First-principles data

Within DFT (PBEsol), Nb3Mo3NiAl [Pmm2] is found to have a minimum optical phonon frequency ω_min at the Γ point (imaginary modes negative) of 79.28 1/cm. stannite CZTSe was studied in DFT (PBEsol), where its single-crystal elastic constant C44 equals 35.04 GPa, its ν_VRH equals 0.332, its longitudinal wave velocity of the polycrystalline aggregate equals 4.163 km s⁻¹, its polycrystalline shear wave velocity equals 2.088 km s⁻¹ and its Debye temperature derived from elastic moduli equals 246.2 K. AlIn3Sc2N6 [C2/m, No. 12] was studied in DFT (PBEsol), where its minimum optical phonon frequency ω_min at the Γ point (imaginary modes negative) equals 114.3 1/cm, its direction-averaged optical dielectric constant equals 8.724, its lattice thermal conductivity (κxx + κyy + κzz)/3 at room temperature equals 6.751 W m-1 K-1, its isotropic average of the lattice thermal conductivity tensor at room temperature in the absence of isotopic disorder equals 6.754 W m-1 K-1 and its static refractive index n(0) averaged over directions equals 2.954. Ru7Ti [P-6m2, No. 187] was studied in r²SCAN+D3(BJ), where its volume per atom equals 13.6 Å³ per atom.